DFT results

Sc4IrCu2In in R-3m, (11-20) surface, 7.0 Å thick film | DFT-PBEsol | electronic density of states near the Fermi level (within about 0.2 eV): 0.882 states/eV per atom
MgGa2GeN4 in I-42m, point defect S_N, 25% S substitution | BEEF-vdW | calculated energy separation between the highest filled and lowest empty states: 0.000 eV
In3Ga3As2Sb4 in P3m1, point defect As_In[0] (site 3 of 3), 36-atom cell, μi = μi(pure element) | DFT (LDA) (remark: doubtful: it includes the strain energy of another functional's geometry) | formation energy: 1.56 eV
Ti2VO4 in Fdd2 | DFT-PBEsol | average volume per atom: 9.8 Å³/atom
TiNb2Al2 in P4/mbm, point defect Mn_Ti, 1 out of 6 | DFT (r2SCAN) | a-axis length: 6.995 Å | unit-cell parameter c: 3.462 Å | mean distance between the dopant and its 14 nearest neighbours: 3.064 Å | ΔV/V (per-atom volumes): -0.394 %
Co4Pt5Zn in P4/mmm, (110) surface, 3.8 Å thick film | DFT (r2SCAN) | surface formation energy: 2.06 J m-2
CdOsF6 in R-3, point defect V_Cd[0], 32-atom supercell | DFT (r2SCAN) | avg. 1NN radial relaxation around the defect (+ outward, − inward): 0.093 Å | maximum atomic displacement in the host lattice: 0.096 Å
Ba2PbF6 in Immm | PET-MAD-S 1.6 (machine-learned potential) | bulk elastic modulus: 66 GPa
Eu2RuH6 in Fm-3m | hybrid DFT (HSE06) | maximum local spin moment: 6.874 μ_B
MgCdZnSe3 in Imm2, (010) surface, 8.3 Å thick film | hybrid DFT (HSE06) | ionization potential: 6.44 eV
LuPd2Si2 in I4/mmm, neutral Si vacancy, 25-atom cell, from the pure elements | DFT (r2SCAN) | formation energy: 2.11 eV
GeO in Pca21, ultrathin sheet, layer count 2 | hybrid DFT (HSE06) | calculated energy gap: 3.22 eV
Ti5TaIr2 in P-4m2 | DFT (r2SCAN) | a-axis length: 5.028 Å | unit-cell parameter c: 5.005 Å
TiTa2Si2 in P4/mbm | r2SCAN+SOC (remark: doubtful: it includes the strain energy of another functional's geometry) | ΔHf: -0.73 eV atom⁻¹
In3BiSb2S6 in Cm | r2SCAN+rVV10 | calculated energy gap: 0.73 eV
Cd3HgSe4 in Pmn21, (110) surface, 11.3 Å thick film | hybrid DFT (HSE06) | ionization potential: 6.18 eV
YNiP in P63/mmc, point defect Y_Ni[0], 36-atom supercell | hybrid DFT (HSE06) (remark: doubtful: the average over energy may be far from the value at the Fermi level itself, and can even change the other way) | electronic density of states near the Fermi level (within about 0.4 eV): 0.353 states/eV per atom
CaIrGa4 in Pmma, (001) surface, 20.7 Å film | hybrid DFT (HSE06) | electronic density of states near the Fermi level (within about 0.2 eV): 0.304 states/eV per atom
LaFeCoB2 in I-4m2, point defect V_La[0], 25-atom cell, μi = μi(pure element) | DFT-PBEsol | formation energy: 4.14 eV
orthorhombic CaTiO3 in Pnma, Sc substituting for Ca, 1 in 8 | DD-RSH-CAM (remark: doubtful) | total spin moment per cell: 0.500 μ_B | maximum local spin moment: 0.058 μ_B
La6NiSn2 in Fm-3m, (111) surface, 5.9 Å film | hybrid DFT (HSE06) (remark: doubtful: it includes the strain energy of another functional's geometry) | surface formation energy: 0.64 J m-2
Ni3Sn7 in Im-3m, point defect Sn_Ni[0], supercell of 40 atoms, under tin-rich conditions | hybrid DFT (HSE06) (remark: doubtful: it includes the strain energy of another functional's geometry) | formation energy: 1.61 eV
Zr4Co3RuSi4 in P-1 | DFT (r2SCAN) | mean interatomic distance between ruthenium and its 6 nearest neighbouring atoms: 2.504 Å
KAgRuCl6 in P312 | r2SCAN+rVV10 | maximum local spin moment: 1.269 μ_B